Relaxed structures from a DFT study of these cases:
- interstitial P in CoSi (P213); P takes a site of Si and pushes that atom out
- a neutral Co vacancy in CoSi (P213)
- P trapped at a vacancy of Co in CoSi (P213)
- a neutral Si vacancy in CoSi (P213)
- P trapped at a vacancy of Si in CoSi (P213)
- P migration by the interstitial mechanism in CoSi (P213); at rest P takes a site of Si and pushes that atom out

They can include metastable forms, forms that only their symmetry keeps from distorting, and reference structures, such as a clean host or a free molecule. Many lattices were held, and may come from another functional. Learned potentials proposed many of the starting structures, and made any amorphous part.

A supercell (63 Co, 1 P and 64 Si atoms), relaxed in r2SCAN:
128
Lattice="8.7669 0 8.7669 0 8.7669 8.7669 0 -8.7669 8.7669" pbc="T T T"
Si 1.545 -0.647 2.838
Si 0.615 1.66 2.893
Co 0.672 0.547 4.898
Si 1.53 2.857 5.05
Co 0.65 -3.755 5.053
Si 1.503 -1.585 5.228
Co 3.75 -1.552 5.95
Si 2.886 0.674 5.886
Co 1.548 -5.024 7.226
Co 1.549 -0.621 7.24
Co 5.948 -0.637 7.234
Co 1.555 3.725 7.202
Si 0.681 5.861 7.233
Si 0.665 -2.88 7.288
Si 0.689 1.507 7.258
Si 5.081 1.515 7.269
Co 2.832 -2.828 8.127
Si 3.708 -0.681 8.094
Co 2.842 1.549 8.118
Si 3.706 3.69 8.07
Si 1.49 7.19 9.3
Si 1.492 -5.839 9.446
Co 0.633 -3.721 9.417
Co 5.026 -3.745 9.41
Co 0.643 0.645 9.408
Co 5.032 0.651 9.409
Si 1.511 2.865 9.443
Si 5.881 2.889 9.444
Co 0.64 5.009 9.401
Co 0.736 -8.156 9.545
Si 1.508 -1.501 9.46
Si 5.892 -1.502 9.451
Co 3.746 -5.956 10.326
Si 2.878 -3.689 10.271
Co 3.743 -1.548 10.314
Si 2.879 0.688 10.271
Si 7.263 0.695 10.286
Co 3.741 2.84 10.308
Si 2.865 5.072 10.264
Co 8.252 -1.52 10.412
Co 1.56 -5.012 11.609
Co 5.935 -5.033 11.603
Si 0.681 -2.866 11.645
Si 5.056 -2.888 11.639
Co 1.551 -0.64 11.599
Co 5.91 -0.642 11.579
Si 0.691 1.499 11.643
Si 5.057 1.516 11.639
Co 1.571 3.718 11.601
Co 5.917 3.756 11.596
Si 0.606 5.731 11.648
Si 5.049 5.909 11.621
Co 2.802 -7.353 12.414
Si 3.696 -5.082 12.468
Co 7.204 -2.861 12.5
Co 2.831 -2.838 12.504
Si 3.69 -0.684 12.46
Si 7.923 -0.689 12.544
Co 2.837 1.551 12.507
Co 7.2 1.559 12.51
Si 3.699 3.701 12.461
Si 8.053 3.726 12.469
Co 2.739 6.06 12.479
Si 3.851 8.065 12.536
Co 5.064 -8.104 13.821
Si 5.9 -5.891 13.842
Co 0.641 -3.752 13.783
Co 5.024 -3.754 13.789
Si 1.505 -1.511 13.825
Si 5.862 -1.526 13.839
Co 0.646 0.64 13.797
Co 5.023 0.641 13.787
Si 1.511 2.865 13.847
Si 5.883 2.888 13.832
Co 5.004 5.039 13.772
Si 5.918 7.257 13.864
Si 2.877 -3.715 14.639
Si 2.879 0.686 14.648
Co 3.731 -5.954 14.672
Co 8.129 -5.934 14.713
Si 7.254 -3.705 14.663
Co 3.734 -1.559 14.679
Co 8.098 -1.541 14.713
Si 7.255 0.694 14.666
Co 3.74 2.835 14.703
Co 8.145 2.812 14.686
Si 2.885 5.06 14.662
Si 7.26 5.068 14.658
Co 5.93 -5.029 15.988
Si 5.067 -2.883 16.017
Co 1.541 -0.632 15.971
Co 5.925 -0.644 15.982
Si 0.683 1.505 16.041
Si 5.074 1.511 16.016
Co 5.938 3.746 15.98
Si 5.079 5.893 16.034
Si 3.704 -0.699 16.797
Si 3.702 3.709 16.843
Si 8.085 3.692 16.838
Co 7.245 -7.227 16.913
Si 8.075 -5.058 16.85
Co 2.854 -2.862 16.854
Co 7.205 -2.83 16.893
Si 8.07 -0.681 16.861
Co 7.214 1.549 16.891
Co 2.824 1.555 16.915
Co 7.231 5.953 16.913
Si 8.1 8.105 16.868
Co 5.004 -3.713 18.186
Si 5.876 -1.509 18.221
Co 5.003 0.633 18.171
Si 5.901 2.882 18.215
Si 7.244 -3.679 19.041
Si 7.269 0.688 19.039
P 2.949 0.757 18.969
Si 7.252 5.064 19.032
Co 8.096 -5.895 19.063
Co 3.606 -1.456 19.115
Co 8.12 -1.545 19.087
Co 8.131 2.832 19.085
Co 5.946 -0.651 20.358
Si 5.12 1.513 20.425
Si 8.092 -0.687 21.237
Co 7.206 -2.825 21.276
Co 7.238 1.542 21.284
Si 8.078 3.671 21.252
Si 7.279 0.685 23.441
Co 8.134 -1.551 23.478

A supercell (64 Co, 1 P and 63 Si atoms), relaxed in r2SCAN:
128
Lattice="8.7669 0 8.7669 0 8.7669 8.7669 0 -8.7669 8.7669" pbc="T T T"
Co 1.534 -0.599 2.83
P 0.693 1.497 2.886
Co 0.637 -3.743 5.021
Co 0.636 0.657 4.984
Si 1.502 -1.503 5.067
Si 1.516 2.9 5.1
Co 3.739 -1.549 5.932
Si 2.873 0.689 5.887
Co 1.552 -5.02 7.21
Co 1.546 -0.632 7.206
Co 5.934 -0.636 7.215
Co 1.553 3.752 7.228
Si 0.683 -2.876 7.26
Si 0.683 1.511 7.263
Si 5.067 1.507 7.26
Si 0.684 5.897 7.268
Co 2.827 -2.831 8.127
Si 3.692 -0.685 8.079
Co 2.828 1.553 8.126
Si 3.7 3.698 8.087
Co 0.645 -8.113 9.438
Si 1.522 -5.875 9.425
Co 0.638 -3.748 9.409
Co 5.018 -3.747 9.406
Co 0.64 0.638 9.407
Co 5.016 0.639 9.404
Co 0.638 5.027 9.411
Si 1.505 -1.506 9.452
Si 5.88 -1.511 9.451
Si 1.506 2.878 9.456
Si 5.895 2.875 9.458
Si 1.505 7.266 9.456
Co 3.742 -5.939 10.317
Si 2.87 -3.705 10.277
Co 3.739 -1.556 10.32
Co 8.124 -1.551 10.323
Si 2.875 0.685 10.275
Si 7.232 0.669 10.258
Co 3.745 2.831 10.321
Si 2.877 5.069 10.274
Co 1.537 -5.055 11.605
Co 5.93 -5.027 11.598
Si 0.685 -2.883 11.644
Si 5.061 -2.884 11.644
Co 1.551 -0.641 11.6
Co 5.928 -0.645 11.6
Si 0.685 1.505 11.645
Si 5.074 1.507 11.645
Co 1.552 3.744 11.6
Co 5.939 3.742 11.599
Si 0.68 5.888 11.643
Si 5.066 5.891 11.644
Co 2.79 -7.213 12.493
Si 3.692 -5.072 12.465
Co 2.825 -2.839 12.509
Co 7.206 -2.844 12.513
Si 3.695 -0.688 12.466
Si 8.057 -0.716 12.476
Co 7.245 1.546 12.497
Co 2.832 1.551 12.511
Si 3.697 3.699 12.465
Si 8.065 3.725 12.482
Co 2.822 5.945 12.506
Si 3.694 8.084 12.462
Co 5.012 -8.122 13.783
Si 5.888 -5.891 13.837
Co 0.64 -3.737 13.796
Co 5.017 -3.749 13.793
Si 1.506 -1.504 13.839
Si 5.883 -1.513 13.836
Co 0.639 0.64 13.792
Co 5.029 0.641 13.785
Si 1.505 2.876 13.835
Si 5.895 2.873 13.83
Co 5.021 5.023 13.787
Si 5.886 7.265 13.836
Co 3.74 -5.935 14.704
Co 8.127 -5.938 14.705
Si 2.876 -3.693 14.664
Si 7.259 -3.703 14.66
Co 3.742 -1.552 14.702
Co 8.125 -1.554 14.7
Si 2.878 0.685 14.655
Si 7.263 0.686 14.652
Co 3.747 2.831 14.698
Co 8.13 2.833 14.702
Si 2.876 5.071 14.652
Si 7.258 5.077 14.661
Co 5.937 -5.026 15.986
Si 5.069 -2.879 16.03
Co 1.549 -0.634 15.99
Co 5.94 -0.642 15.978
Si 0.683 1.506 16.034
Si 5.074 1.507 16.021
Co 5.937 3.745 15.978
Si 5.066 5.892 16.026
Si 3.704 -0.686 16.843
Si 8.081 -0.686 16.848
Si 3.701 3.7 16.841
Co 7.216 -7.215 16.898
Si 8.083 -5.074 16.855
Co 2.832 -2.827 16.899
Co 7.216 -2.836 16.897
Co 2.836 1.551 16.887
Co 7.218 1.553 16.89
Si 8.08 3.702 16.852
Co 7.212 5.94 16.897
Si 8.084 8.087 16.855
Co 5.026 -3.746 18.177
Si 5.894 -1.51 18.22
Co 5.035 0.638 18.166
Si 5.892 2.878 18.216
Si 7.265 -3.704 19.043
Si 2.907 0.674 19.017
Si 7.263 0.685 19.04
Si 7.256 5.066 19.04
Co 8.161 -5.97 19.121
Co 8.128 -1.554 19.087
Co 3.744 -1.549 19.085
Co 8.127 2.831 19.087
Co 5.933 -0.637 20.364
Si 5.069 1.507 20.407
Si 8.082 -0.684 21.232
Si 8.08 3.694 21.233
Co 7.21 -2.826 21.279
Co 7.213 1.551 21.279
Si 7.259 0.686 23.424
Co 8.127 -1.548 23.474
